DFT results

Task: estimate the AM05 result for HfSnS₄ (hafnium tin sulfide) (Imma) (remark: doubtful: it includes the strain energy of another functional's geometry).
Answer: formation energy -0.88 eV per atom

Q: What does PET-OMat-S (machine-learned potential) give for intermetallic Fe₃Ni₂ (I4/mmm)?
A: The formation energy is 0.05 eV per atom.

Task: estimate the DFT-r2SCAN result for CdIn₂SiO₆ (I4/m) (remark: doubtful: it includes the strain energy of another functional's geometry).
Answer: formation energy -1.69 eV per atom

Task: estimate the PBE+U result for Ba₂Ni₃F₁₀ (barium nickel fluoride) (C2/m).
Answer: formation energy -3.10 eV per atom

Q: What does DFT-r2SCAN give for intermetallic FeCo₂Pt (Cm) (remark: doubtful: it includes the strain energy of another functional's geometry)?
A: The formation energy is -0.10 eV per atom.

Task: estimate the DFT-r2SCAN result for CuBiH4 (Cmmm).
Answer: formation energy 0.53 eV per atom

Task: estimate the PW91 result for Sn₂GeSi (Pmm2).
Answer: formation energy 0.12 eV per atom

Task: estimate the SCAN result for InGa5As6 (P3m1) (remark: doubtful: it includes the strain energy of another functional's geometry).
Answer: formation energy -0.34 eV per atom

Task: estimate the PBE+D3(BJ) result for BiSbTe3 (R3m).
Answer: formation energy -0.18 eV per atom

Experiment gives AuCd (phase not stated) a formation enthalpy of -9.28 kcal/mol (298.15 K).
Task: estimate the PET-MAD-S 1.6 (machine-learned potential) result for B19 AuCd.
Answer: formation energy -0.21 eV per atom

Q: What does DFT-PBEsol give for AlVC₂ (aluminum vanadium carbide) (R3m)?
A: The formation energy is 0.21 eV per atom.

Task: estimate the optB88-vdW result for In₄N₃Sb (P3m1).
Answer: formation energy -0.01 eV per atom